Computed values

## Ti5Ge4N3 (R-3m)
DFT (r2SCAN) results
computed E_g: 0.0 eV

## 2H-tungsten ditelluride
hybrid DFT (HSE06) results
computed E_g: 1.3 eV
experiment: WTe2 (1T', 6-layer polytype): band gap = 0.06 eV (quantum spin Hall monolayer on bilayer graphene/6H-SiC, scanning tunneling spectroscopy)

## trigonal LaGaSn (P3m1)
DFT (r2SCAN) results
computed E_g: 0.0 eV

## CdAl2SiP4 (Cmc21)
DFT (r2SCAN) results
computed E_g: 1.4 eV

## monoclinic Bi2MoO6 (P21)
hybrid DFT (HSE06) results
computed E_g: 3.2 eV
experiment: Bi2MoO6 (aurivillius, Pca21): band gap = 2.7 eV

## Cs2YBiS4 (P2/c)
hybrid DFT (HSE06) results
computed E_g: 3.0 eV

## rhombohedral Sc2W2C3N (R-3m)
DFT (r2SCAN) results
computed E_g: 0.0 eV

## pyrite-type GeN2 (Pa-3)
hybrid DFT (HSE06) results
computed E_g: 3.9 eV

## monoclinic BeZrI6 (Cm)
hybrid DFT (HSE06) results
computed E_g: 2.7 eV

## monoclinic ordered ZnTe0.5S0.5 (Cm)
hybrid DFT (HSE06) results
computed E_g: 2.1 eV
experiment: ZnTe0.5S0.5 (alloy): band gap = 2.36 eV

## triclinic Ti2V9Se16 (P-1)
DFT-PBEsol results
computed E_g: 0.0 eV

## K3TlNbO3F3 (I4mm)
G0W0 with spin-orbit coupling results
computed E_g: 3.6 eV

## SiC (P21/c)
DFT (r2SCAN) results
computed E_g: 2.8 eV
experiment: SiC (α (hexagonal), P63mc): band gap = 2.9 eV

## orthorhombic Li2MgCl4 (Cmmm)
r²SCAN+rVV10 results
computed E_g: 6.7 eV

## monoclinic Cs4Bi2O5 (P21/m)
r²SCAN+rVV10 results
computed E_g: 2.6 eV

## monoclinic Ir8Ge7B (Pm)
DFT (r2SCAN) results
computed E_g: 0.0 eV

## LiFeSiO4 (Pnma)
hybrid DFT (HSE06) results
computed E_g: 4.0 eV

## Mg2In2Se5 (R3m)
hybrid DFT (HSE06) results
computed E_g: 1.3 eV

## rhombohedral MgTiN2 (R-3m)
DD-r²SCANH results
computed E_g: 1.2 eV

## Ta3ReSb12O32 (P1)
DFT (r2SCAN) results
computed E_g: 0.4 eV

## tetragonal Mg4NiRh6As6 (I-4m2)
DFT (r2SCAN) results
computed E_g: 0.0 eV

## Cs2Te (Pnma)
HSE06+D3 results
computed E_g: 2.8 eV

## lanthanum zirconate pyrochlore
hybrid DFT (HSE06) results
computed E_g: 5.7 eV

## tetragonal CdZn2BeTe4 (I-42m)
hybrid DFT (HSE06) results
computed E_g: 2.5 eV